We ran RPBE on the As4 Cd1 Ge1 In2 (102) surface (space group I-42m, tetragonal) and found that its RPBE ΔE_ads(*H) is 0.11 eV, its RPBE E_ad(OH) is 0.20 eV and its E_ads(H) − E_ads(OH) (RPBE) is -0.09 eV. When N1 Zr2 (space group P42/mnm, tetragonal) is calculated with RPBE, the RPBE ΔE_ads(*H) is -1.111 eV. We ran RPBE on the C2 Mg2 Ti1 Zr3 (0001) surface (space group R3m, rhombohedral) (slab: large) and found that its RPBE ΔE_ads(*H) is -1.24 eV, its RPBE E_ad(OH) is -2.471 eV and its E_ads(H) − E_ads(OH) (RPBE) is 1.23 eV. We ran RPBE on the (511) surface of Ni2Pt3 (space group Cmmm) (slab: large) and found that its RPBE ΔE_ads(*H) is -0.39 eV, its RPBE ΔE_ads(*S) is -1.507 eV and its DFT-RPBE ΔΔE_ads(H − S) is 1.12 eV. We ran RPBE on the La1 Rh5 Si2 (103) surface (space group Immm, orthorhombic) and found that its RPBE ΔE_ads(*H) is -0.633 eV. We ran RPBE on the (100) surface of NaPd3B (space group Pm-3m) and found that its RPBE ΔE_ads(*H) is -0.17 eV. When the Gd1 Ni1 O2 (001) surface (space group P21/m, monoclinic) is calculated with RPBE, the RPBE ΔE_ads(*H) is -0.19 eV, the RPBE ΔE_ads(*O) is 0.39 eV and the DFT-RPBE ΔΔE_ads(H − O) is -0.58 eV. We ran RPBE on the Al3 Fe2 (001) surface (space group I4/mmm, tetragonal) and found that its RPBE ΔE_ads(*H) is 0.02 eV. When the (112) surface of LaMg6Ge2 (space group P4/mmm) is calculated with RPBE, the RPBE ΔE_ads(*H) is -0.38 eV. We ran RPBE on the Nb2 Pt3 (110) surface (space group Immm, orthorhombic) and found that its RPBE ΔE_ads(*H) is -0.58 eV, its RPBE ΔE_ads(*S) is -2.353 eV and its DFT-RPBE ΔΔE_ads(H − S) is 1.77 eV. We ran RPBE on the (0001) surface plane of melonite (NiTe2) and found that its RPBE ΔE_ads(*H) is 0.62 eV, its RPBE ΔE_ads(*N) is 2.54 eV and its DFT-RPBE ΔΔE_ads(H − N) is -1.919 eV. When the Cr3Si-type Mo3Os (100) surface is calculated with RPBE, the RPBE ΔE_ads(*H) is -0.70 eV, the RPBE E_ad(OH) is -1.301 eV and the E_ads(H) − E_ads(OH) (RPBE) is 0.61 eV. We ran RPBE on the (111) surface of Zr6PtGa (space group Pm-3) and found that its RPBE ΔE_ads(*H) is -1.05 eV. When the (001) surface of Ti2NbO5 (space group C2/m) is calculated with RPBE, the RPBE ΔE_ads(*H) is 0.082 eV. We ran RPBE on the rutile RuO2 (110) surface and found that its RPBE ΔE_ads(*H) is -1.01 eV. We ran RPBE on the C1 Hf4 N3 (01-18) surface (space group R-3m, rhombohedral) and found that its RPBE ΔE_ads(*H) is -0.39 eV. When the Ge3 Na1 Ni5 (021) surface (space group Cmcm, orthorhombic) (slab: large) is calculated with RPBE, the RPBE ΔE_ads(*H) is -0.53 eV, the RPBE ΔE_ads(*S) is -1.36 eV and the DFT-RPBE ΔΔE_ads(H − S) is 0.83 eV. We ran RPBE on the B2 Co1 Mn2 (201) surface (space group P4/mbm, tetragonal) (slab: large) and found that its RPBE ΔE_ads(*H) is -0.455 eV, its RPBE E_ad(CO) is -1.22 eV and its E_ads(H) − E_ads(CO) (RPBE) is 0.76 eV. We ran RPBE on the (110) surface of Na15Sn4 (space group I-43d) (remark: relaxed again to a volume 8% larger than its try's) and found that its RPBE ΔE_ads(*H) is -0.18 eV, its RPBE E_ad(OH) is -1.28 eV and its E_ads(H) − E_ads(OH) (RPBE) is 1.09 eV. We ran RPBE on the Cu3 Pt4 Si1 (114) surface (space group I4/mmm, tetragonal) and found that its RPBE ΔE_ads(*H) is -0.42 eV. We ran RPBE on the Pd9 Te4 (110) surface (space group P21/c, monoclinic) and found that its RPBE ΔE_ads(*H) is 0.06 eV, its RPBE E_ad(OOH) is 4.45 eV and its E_ads(H) − E_ads(OOH) (RPBE) is -4.39 eV. When the (001) surface of RhSn4 (space group I41/acd) is calculated with RPBE, the RPBE ΔE_ads(*H) is 0.40 eV, the RPBE E_ad(CO) is -0.003 eV and the E_ads(H) − E_ads(CO) (RPBE) is 0.40 eV. When the P2 Ru1 V1 (101) surface (space group P21/m, monoclinic) (slab: large) is calculated with RPBE, the RPBE ΔE_ads(*H) is -0.267 eV. When the Ca1 Mg1 P2 Pt2 (100) surface (space group Pmc21, orthorhombic) is calculated with RPBE, the RPBE ΔE_ads(*H) is -0.75 eV. We ran RPBE on the (100) surface of Ti5SiSb2 (space group I4/mcm) and found that its RPBE ΔE_ads(*H) is -1.02 eV, its RPBE E_ad(OH) is -2.21 eV and its E_ads(H) − E_ads(OH) (RPBE) is 1.19 eV. We ran RPBE on the Co1 Sc2 Si2 (20-1) surface (space group C2/m, monoclinic) and found that its RPBE ΔE_ads(*H) is -0.236 eV. We ran RPBE on the (01-15) surface of Dy3Se2 (space group R-3m) and found that its RPBE ΔE_ads(*H) is -1.10 eV. When the Cr1 Mn6 N2 Sn1 (001) surface (space group P4/mmm, tetragonal) is calculated with RPBE (remark: relaxed again to a volume 9% smaller than its try's), the RPBE ΔE_ads(*H) is -0.35 eV. We ran RPBE on In4 Ni2 Tm5 (space group Pbam, orthorhombic) and found that its RPBE ΔE_ads(*H) is -0.84 eV. We ran RPBE on Cu2 Ga1 Te3 (space group Cc, monoclinic) (remark: relaxed again to a volume 9% larger than its try's) and found that its RPBE ΔE_ads(*H) is 0.40 eV. We ran RPBE on the Hf1 N2 Ti1 (10-14) surface (space group R-3m, rhombohedral) and found that its RPBE ΔE_ads(*H) is -0.21 eV, its RPBE E_ad(OH) is -1.479 eV and its E_ads(H) − E_ads(OH) (RPBE) is 1.27 eV. When the Co1 La6 Pd2 (011) surface (space group P21/c, monoclinic) is calculated with RPBE, the RPBE ΔE_ads(*H) is -0.65 eV.